First-principles data

- bilayer of CdI2-type ZnBr2 on ZrSe2 with parallel layers in AbC/AbC stacking, sites lettered from the bottom, anions in capitals, strained to a common lattice: HSE06-D3(BJ) on r2SCAN+rVV10 geometries (remark: not checked against measurements) electrostatic potential jump from the vacuum below to the vacuum above 80.1 mV
- bilayer of H-WSeTe (Se-W-Te from the bottom) in AbA CbC stacking, sites lettered from the bottom, anions in capitals: rev-vdW-DF2 (remark: not checked against measurements) electrostatic potential jump from the vacuum below to the vacuum above 1216.0 mV, interlayer shear mode frequency in the rigid-layer approximation 8.9 cm^-1, interlayer breathing mode frequency in the rigid-layer approximation 21.8 cm^-1
- bilayer of boron phosphide on WSSe (Se-W-S from the bottom) in AbA Ab stacking, sites lettered from the bottom, anions in capitals, strained to a common lattice: HSE06-D3(BJ) on r2SCAN+rVV10 geometries (remark: not checked against measurements) electrostatic potential jump from the vacuum below to the vacuum above -704.8 mV
- antiparallel bilayer of GaSe-type InS on SnSe2 midway between AbC AccA and AbC BaaB stacking, sites lettered from the bottom, anions in capitals, strained to a common lattice: HSE06-D3(BJ) on r2SCAN+rVV10 geometries (remark: not checked against measurements) electrostatic potential jump from the vacuum below to the vacuum above -2.7 mV
- vertically stacked bilayer of SnSSe over SnS2 (SnSSe ordered Se-Sn-S from below) in AbC BcA stacking, sites lettered from the bottom, anions in capitals, strained to a common lattice: HSE06-D3(BJ) on r2SCAN+rVV10 geometries (remark: not checked against measurements) electrostatic potential jump from the vacuum below to the vacuum above -303.0 mV
- bilayer of GaSe-type GaInTe2 (Te-Ga-In-Te from the bottom) in AbbA CaaC stacking, sites lettered from the bottom, anions in capitals: optB86b-vdW (remark: not checked against measurements) electrostatic potential jump from the vacuum below to the vacuum above -151.4 mV, interlayer shear mode frequency in the rigid-layer approximation 12.1 cm^-1, interlayer breathing mode frequency in the rigid-layer approximation 20.7 cm^-1
- a bilayer of GaSe-type Ga2SSe (S-Ga-Ga-Se from the bottom) on HfS2 midway between AbC AccA and AbC BaaB stacking, sites lettered from the bottom, anions in capitals, strained to a common lattice: optB86b-vdW (remark: not checked against measurements) electrostatic potential jump from the vacuum below to the vacuum above 264.2 mV
- bilayer of GaSe-type Ga2SeTe (Se-Ga-Ga-Te from the bottom) on ZrSe2 midway between AbC AbbA and AbC BccB stacking, sites lettered from the bottom, anions in capitals, strained to a common lattice: HSE06-D3(BJ) on r2SCAN+rVV10 geometries (remark: not checked against measurements) electrostatic potential jump from the vacuum below to the vacuum above 346.5 mV
- a bilayer of PtSSe (Se-Pt-S from the bottom) on H-MoTe2 in AbA BaC stacking, sites lettered from the bottom, anions in capitals, strained to a common lattice: HSE06-D3(BJ) on r2SCAN+rVV10 geometries (remark: not checked against measurements) electrostatic potential jump from the vacuum below to the vacuum above -845.5 mV
- parallel bilayer of H-WTe2 on GaS in AbbA AbA stacking, sites lettered from the bottom, anions in capitals, strained to a common lattice: optB86b-vdW (remark: not checked against measurements) electrostatic potential jump from the vacuum below to the vacuum above 2.3 mV
- a bilayer of ZrSSe (S-Zr-Se from the bottom) on ZrSe2 in AbC CbA stacking, sites lettered from the bottom, anions in capitals, strained to a common lattice: rev-vdW-DF2 (remark: not checked against measurements) electrostatic potential jump from the vacuum below to the vacuum above -86.2 mV
- an antiparallel bilayer of MgCl2 on ZrS2 in AbC CbA stacking, sites lettered from the bottom, anions in capitals, strained to a common lattice: HSE06-D3(BJ) on r2SCAN+rVV10 geometries (remark: not checked against measurements) electrostatic potential jump from the vacuum below to the vacuum above 71.7 mV